HfScCa₂P₄ in No. 10 / r2SCAN meta-GGA / average Bader volume of Ca 13.3 Å^3 / average Bader volume of Sc 10.7 Å^3 / average Bader volume of Hf 13.5 Å^3 / average Bader volume of P 29.7 Å^3
TlBa2AcF8 in I-4m2 / r2SCAN meta-GGA / average Bader volume of Tl 28.5 Å^3 / average Bader volume of Ba 24.4 Å^3 / average Bader volume of Ac 21.7 Å^3 / average Bader volume of F 16.2 Å^3
Cu₂Ba₂SeSF₂ in No. 99 / r2SCAN meta-GGA / average Bader volume of Ba 23.9 Å^3 / average Bader volume of Cu 13.7 Å^3 / average Bader volume of Se 28.4 Å^3 / average Bader volume of S 25.2 Å^3 / average Bader volume of F 14.6 Å^3
InPt₉Hf₂ in No. 123 / r2SCAN meta-GGA / average Bader volume of Hf 11.3 Å^3 / average Bader volume of Pt 17.5 Å^3 / average Bader volume of In 13.1 Å^3
Mo₃TaTi₂ in No. 65 / r2SCAN meta-GGA / average Bader volume of Ti 10.4 Å^3 / average Bader volume of Ta 16.0 Å^3 / average Bader volume of Mo 19.8 Å^3
C₁₀H₂₁Br₂N₃ in No. 4 / r2SCAN+rVV10 / average Bader volume of C 9.5 Å^3 / average Bader volume of H 6.1 Å^3 / average Bader volume of N 11.0 Å^3 / average Bader volume of Br 44.0 Å^3
SnAg₃Y₂ in No. 69 / r2SCAN meta-GGA / average Bader volume of Y 16.9 Å^3 / average Bader volume of Ag 24.7 Å^3 / average Bader volume of Sn 29.6 Å^3
Sn₄Na₃Cl₁₂ in No. 204 / r2SCAN+rVV10 / average Bader volume of Na 10.8 Å^3 / average Bader volume of Sn 20.3 Å^3 / average Bader volume of Cl 34.5 Å^3
spinel CdIn2O4 in Fd-3m / r2SCAN meta-GGA / average Bader volume of Cd 17.9 Å^3 / average Bader volume of In 11.7 Å^3 / average Bader volume of O 14.0 Å^3
TiAg₂SrS₄ in No. 23 / r2SCAN meta-GGA / average Bader volume of Ag 20.5 Å^3 / average Bader volume of Sr 19.9 Å^3 / average Bader volume of Ti 10.0 Å^3 / average Bader volume of S 28.0 Å^3
C₁₀H₁₃BrO₂ in No. 4 / r2SCAN+rVV10 / average Bader volume of C 8.3 Å^3 / average Bader volume of H 6.3 Å^3 / average Bader volume of O 16.0 Å^3 / average Bader volume of Br 35.9 Å^3
Au₂Rh₂Ca₇ in No. 44 / r2SCAN meta-GGA / average Bader volume of Ca 16.1 Å^3 / average Bader volume of Rh 45.7 Å^3 / average Bader volume of Au 44.0 Å^3
ThHgK₂I₆ in No. 146 / r2SCAN+rVV10 / average Bader volume of K 22.8 Å^3 / average Bader volume of Hg 47.5 Å^3 / average Bader volume of Th 22.9 Å^3 / average Bader volume of I 56.8 Å^3
Sc3ZrZn4 in P4/mmm / r2SCAN meta-GGA / average Bader volume of Sc 12.2 Å^3 / average Bader volume of Zr 17.4 Å^3 / average Bader volume of Zn 23.4 Å^3
BaPtIn4 in Pmma / r2SCAN meta-GGA / average Bader volume of Ba 28.9 Å^3 / average Bader volume of Pt 25.9 Å^3 / average Bader volume of In 26.0 Å^3
Rh₂SrO₄ in No. 62 / r2SCAN meta-GGA / average Bader volume of Sr 14.2 Å^3 / average Bader volume of Rh 12.1 Å^3 / average Bader volume of O 10.5 Å^3
In₄IrSr in No. 63 / r2SCAN meta-GGA / average Bader volume of Sr 19.6 Å^3 / average Bader volume of Ir 26.1 Å^3 / average Bader volume of In 25.2 Å^3
AlSc₃O in No. 221 / r2SCAN meta-GGA / average Bader volume of Sc 12.5 Å^3 / average Bader volume of Al 34.3 Å^3 / average Bader volume of O 11.8 Å^3
ThCs₂Br₆ in No. 225 / r2SCAN+rVV10 / average Bader volume of Cs 39.9 Å^3 / average Bader volume of Th 20.7 Å^3 / average Bader volume of Br 40.4 Å^3
Au₂CuRhBa₈ in No. 10 / r2SCAN meta-GGA / average Bader volume of Ba 44.1 Å^3 / average Bader volume of Rh 48.2 Å^3 / average Bader volume of Cu 48.9 Å^3 / average Bader volume of Au 54.5 Å^3
CdSmCsTe₃ in No. 63 / r2SCAN+rVV10 / average Bader volume of Cs 39.5 Å^3 / average Bader volume of Sm 20.0 Å^3 / average Bader volume of Cd 22.4 Å^3 / average Bader volume of Te 48.1 Å^3
MoTaRbO₆ in No. 74 / r2SCAN meta-GGA / average Bader volume of Rb 29.9 Å^3 / average Bader volume of Ta 8.9 Å^3 / average Bader volume of Mo 8.3 Å^3 / average Bader volume of O 15.1 Å^3
LaAcIn2Se4 in P2/m / r2SCAN+rVV10 / average Bader volume of La 22.6 Å^3 / average Bader volume of In 31.1 Å^3 / average Bader volume of Ac 25.8 Å^3 / average Bader volume of Se 37.1 Å^3
GaAs / r2SCAN meta-GGA / average Bader volume of Ga 16.7 Å^3 / average Bader volume of As 28.8 Å^3
BaYAuTe2S in Cmcm / r2SCAN+rVV10 / average Bader volume of Ba 26.8 Å^3 / average Bader volume of Y 15.7 Å^3 / average Bader volume of Au 24.4 Å^3 / average Bader volume of Te 39.4 Å^3 / average Bader volume of S 26.0 Å^3
Al₁₃Fe₄ in No. 12 / r2SCAN meta-GGA / average Bader volume of Fe 27.5 Å^3 / average Bader volume of Al 9.9 Å^3
Al₂Y₆La in No. 12 / r2SCAN meta-GGA / average Bader volume of La 30.0 Å^3 / average Bader volume of Y 27.2 Å^3 / average Bader volume of Al 38.3 Å^3
AmO₃H₃ in No. 176 / r2SCAN meta-GGA / average Bader volume of Am 16.5 Å^3 / average Bader volume of O 13.6 Å^3 / average Bader volume of H 3.1 Å^3
K₈Sb₂Po in No. 71 / r2SCAN+rVV10 / average Bader volume of K 25.7 Å^3 / average Bader volume of Sb 75.2 Å^3 / average Bader volume of Po 76.8 Å^3
Pr3OsI3 in P21/m / r2SCAN+rVV10 / average Bader volume of Pr 23.1 Å^3 / average Bader volume of Os 34.9 Å^3 / average Bader volume of I 47.8 Å^3
Rb2Ca(CO3)2 in R-3m / r2SCAN meta-GGA / average Bader volume of Rb 23.6 Å^3 / average Bader volume of Ca 11.9 Å^3 / average Bader volume of C 3.4 Å^3 / average Bader volume of O 15.9 Å^3
C₇H₅ClO₂Os in No. 14 / r2SCAN+rVV10 / average Bader volume of Os 16.7 Å^3 / average Bader volume of H 5.7 Å^3 / average Bader volume of C 10.6 Å^3 / average Bader volume of O 19.3 Å^3 / average Bader volume of Cl 32.4 Å^3